According to r2SCAN meta-GGA, the (10-10) surface of TiSi (P63/mmc) (8.9 Å film) (remark: doubtful: it includes the strain energy of another functional's geometry) has a specific surface energy of 1.5 J/m^2. At the DFT (PBEsol) level, the (100) surface of WPt3 (I4/mmm) (5.9 Å film) (remark: doubtful: it includes the strain energy of another functional's geometry) shows a specific surface energy of 2.9 J/m^2. At the WC level, the (11-20) surface of AlGa2NP2 (P3m1) (thickness t = 5.5 Å) (remark: doubtful: it includes the strain energy of another functional's geometry) shows a specific surface energy of 0.8 J/m^2. At the RPBE level, the (11-20) surface of Li3InGa (R3m) (6.9 Å film) shows a specific surface energy of 0.6 J/m^2. According to MACE-MPA-0 (machine-learned potential), the (10-10) surface of MoTiN2 (P-3m1) (thickness t = 4.9 Å) has a specific surface energy of 1.5 J/m^2. According to DFT-LDA, the (110) surface of cubic ZnSe (thickness t = 18.3 Å) (remark: doubtful: it includes the strain energy of another functional's geometry) has a specific surface energy of 0.5 J/m^2. As measured, the (110) surface of ZnSe (F-43m) has a surface energy of 0.6 J/m² ((110) face, fracture energy, fracture experiments). According to DFT-LDA, the (11-20) surface of Ga3PAsSb (P3m1) (thickness t = 8.2 Å) (remark: doubtful: it includes the strain energy of another functional's geometry) has a specific surface energy of 0.7 J/m^2. At the PW91 level, the (001) surface of rocksalt CdSe (thickness t = 8.6 Å) (remark: doubtful: it includes the strain energy of another functional's geometry) shows a specific surface energy of 0.2 J/m^2. According to DFT (PBE), the (10-10) surface of LiI (P63mc) (7.9 Å film) has a specific surface energy of 0.1 J/m^2. At the DFT-LDA level, the (100) surface of PtIrSi2 (Pmn2_1) (thickness t = 5.3 Å) (remark: doubtful: it includes the strain energy of another functional's geometry) shows a specific surface energy of 2.3 J/m^2. According to PBE+U, the (100) surface of Zn2Mg3O5 (C2/m) (thickness t = 8.6 Å) (remark: doubtful: it includes the strain energy of another functional's geometry) has a specific surface energy of 2.5 J/m^2. At the DFT-LDA level, the (010) surface of GaIn2Sb3 (Imm2) (thickness t = 20.3 Å) (remark: doubtful: it includes the strain energy of another functional's geometry) shows a specific surface energy of 0.6 J/m^2. At the SevenNet-0+D3(BJ) (machine-learned potential) level, the (11-20) surface of O3-RhNaO2 (R-3m) (thickness t = 7.8 Å) shows a specific surface energy of 1.5 J/m^2. At the DFT-LDA level, the (100) surface of Ba2Sb (I4/mmm) (thickness t = 10.6 Å) (remark: doubtful: it includes the strain energy of another functional's geometry) shows a specific surface energy of 0.6 J/m^2. According to DFT-LDA, the (010) surface of ScInN2 (Pmmn) (4.6 Å film) (remark: doubtful: it includes the strain energy of another functional's geometry) has a specific surface energy of 1.2 J/m^2. At the DFT (PBEsol) level, the (100) surface of Zn3CdMgSe5 (Imm2) (thickness t = 6.1 Å) shows a specific surface energy of 0.4 J/m^2.